Formula & Space group & Case & Functional & Wavenumber of the lowest-lying optical phonon at the Brillouin zone centre (negative if imaginary) [cm-1] \\
\hline
BSi2As & I-42d & at 1.5 GPa & PET-OMAD-S (machine-learned potential) & 142.9 \\